A dilute solid solution of tin in Mn2Al3 intermetallic [P4132, #213] was studied in r²SCAN (remark: it replaces Al), where its solution energy E_sol at solute saturation equals 1.12 eV and its solute-induced volume change equals 10.9 Å³ per solute atom.

A dilute solid solution of tin in HfTe3 (hafnium tritelluride) [P21/m, #11] was studied in r2SCAN+rVV10 (remark: it replaces Hf), where its solution energy E_sol at solute saturation equals 1.03 eV and its solute-induced volume change equals 13.8 Å³ per solute atom.

A dilute As solute in CaAg2Ge2 [I4/mmm] was studied in r²SCAN (remark: it replaces Ge), where its solution energy E_sol at solute saturation equals 0.50 eV and its solute-induced volume change equals 2.1 Å³ per solute atom.

Within r²SCAN, a dilute solid solution of iridium in orthorhombic perovskite calcium ruthenium trioxide (remark: it replaces Ru) is found to have a solution energy E_sol at solute saturation of 0.16 eV, a solute-induced volume change of 0.9 Å³ per solute atom and a magnetic moment m of the solute of 0.3 μB.